Calculated properties

Within LDA, monoclinic Li2HgSnS3Te in Cm is found to have a direction-averaged hole mass mh (harmonic mean) of 0.722 m_0.

Within vdW-DF2, Bi substituting for Mn (site 1 of 2) in Cs2Mn3Se4 in Ibam (1 in 12) (remark: not the ground state; doubtful: it includes the strain energy of another functional's geometry) is found to have a substitution energy E_sub of 1.16 eV.

Within PBEsol, the (10-10) surface of AgGa3Al in P63mc (7.7 Å film) is found to have a theoretical bandgap of 0.00 eV.

cubic Al4Sb3P in P-43m was studied in r2SCAN+D4, where its optical anisotropy Δn (ne − no) equals 0.000.

An ultrathin sheet of rhombohedral Hf2TaSe6 in R-3 (3L) was studied in HSEsol, where its vacuum work function equals 5.02 eV.

Within OFR2, tetragonal Mg2Co2Si in P4/mbm is found to have a theoretical bandgap of 0.00 eV.

monoclinic In8N3P2As3 in Pm was studied in r2SCAN, where its cell parameter a equals 6.905 Å, its lattice constant b equals 3.979 Å and its unit-cell edge length c equals 13.24 Å.

Ge2Te3 in P-31m was studied in rev-vdW-DF2, where its density of states N(E) averaged over approximately EF ± 0.4 eV equals 0.458 states/eV per atom.

Within PBEsol+DMFT, hexagonal Mg2RuIn(0001) in P63/mmc (4.2-Å-thick slab) is found to have a maximum dynamically screened moment of a d shell in the paramagnetic state of 0.252 μ_B, a max. instantaneous d moment of 1.394 μ_B and a quasiparticle mass enhancement 1/Z of 1.187.

Within HISS+SOC, orthorhombic WCr(001) in Imma (4.3-Å-thick slab) is found to have a density of states N(E) averaged over approximately EF ± 0.2 eV of 0.536 states/eV per atom.

Within PET-OMAD-S (machine-learned potential), trigonal Hf3TiBi2P2(11-20) in P3m1 (9.4-Å-thick slab) is found to have an E_surf of 1.53 J/m².

Within N12, a substitutional barium impurity at the rubidium site in rhombohedral RbNa2Au3Bi2 in R-3m (1 of 4 replaced) is found to have a substitution energy E_sub of -0.78 eV.

Within HISS, orthorhombic Sc3Cu(010) in Pnma (4.3-Å-thick slab) is found to have a theoretical bandgap of 0.00 eV.

Within HSE06, monoclinic NiCu4Al2(010) in Cm (5.4-Å-thick slab) (remark: doubtful) is found to have a density of states N(E) averaged over approximately EF ± 0.2 eV of 0.233 states/eV per atom.

A (10-10) film of FeCo4Pt (about 10 Å thick) was studied in HSE06, where its net spin moment equals 1.91 μ_B/atom.

Within r2SCAN, the (100) surface of CrFeCo2 in I-4m2 (5.2 Å film) (remark: doubtful) is found to have a vacuum work function of 4.44 eV.

A substitutional strontium impurity at the calcium site (8-fold site) in triclinic Ca3RhZn3 in P-1 (1 of 12 replaced) was studied in PBEsol, where its substitution energy E_sub equals 0.22 eV.

Within r2SCAN, tetragonal NbV4Mn5(110) in P4/mmm (6.1-Å-thick slab) (remark: doubtful) is found to have a net spin moment of 0.41 μ_B/atom.

Cd substituting for Rh in WRh3 in P63/mmc (1 in 18) was studied in HSE06, where its substitution energy E_sub equals 1.72 eV.

Within HSE06, triclinic Ba2Sr4Te5S in P-1 is found to have an isotropic shear modulus μ (Hill approximation) of 21.18 GPa, an aggregate Young's modulus Y (VRH) of 52.69 GPa, an enthalpy of mixing ΔH_mix from the C2/c end members BaSr2S3 and BaSr2Te3 of 25.99 meV/atom, a VRH Poisson's ratio of 0.244, a vL (polycrystal) of 3.635 km s⁻¹ and a vt (polycrystal) of 2.115 km s⁻¹.

Within r2SCAN+SOC, the (311) surface of purple plague (AuAl2) in Fm-3m (5.4 Å film) is found to have an E_surf of 1.61 J/m².

Within r2SCAN, an ultrathin sheet of CuI is found to have an ionization energy of 4.95 eV.

A substitutional iodine impurity at the selenium site in a sheet of ZrSeTe (1 of 12 replaced) was studied in r2SCAN+D3(BJ)-ATM (remark: doubtful), where its substitution energy E_sub equals 0.32 eV.

Within HSE06, trigonal Mg2Ag3In(11-20) in P-3m1 (4.7-Å-thick slab) is found to have a theoretical bandgap of 0.00 eV.

tetragonal BaCuCrAs2(100) in I-4m2 (4.1-Å-thick slab) was studied in WC (remark: doubtful: it includes the strain energy of another functional's geometry), where its E_surf equals 0.92 J/m².

Within HSEsol, a substitutional iridium impurity at the platinum site in L12 MnPt3 in Pm-3m (16.7% Ir doping) is found to have a density of states N(E) averaged over approximately EF ± 0.4 eV of 0.514 states/eV per atom, a spin polarisation in the vicinity of the Fermi level of 18.09 %, a total spin magnetic moment of the cell of 9.053 μ_B and a maximum local spin moment of 4.245 μ_B.

Within HSE06, the (10-11) surface of Ta6V7 in R-3m (12.8 Å film) is found to have a theoretical bandgap of 0.00 eV.

Within PBEsol, a substitutional magnesium impurity at the silicon site in hexagonal Co3Si in P63/mmc (1 of 6 replaced) (remark: doubtful: the cells may be in different spin or electronic states, so their differences needn't come from the stated change) is found to have a density of states N(E) averaged over approximately EF ± 0.4 eV of 1.336 states/eV per atom.

The (100) surface of Sr4PbSe5 in I4/m (9.8 Å film) was studied in PBEsol, where its electron affinity equals 2.27 eV.

Within MGGAC, tetragonal La2ScPd4Sb3 in P-4m2 is found to have a density of states N(E) averaged over approximately EF ± 0.4 eV of 0.492 states/eV per atom.

perovskite ZnGeO3(100) in Pnma (10.1-Å-thick slab) was studied in MS-B86bl, where its electron affinity equals 4.57 eV.

Within r2SCAN, tetragonal MoPt3 in P4/mmm is found to have a cell parameter a of 2.750 Å and a unit-cell edge length c of 8.054 Å. Experimentally, it has a = 3.897, c = 3.936 Å.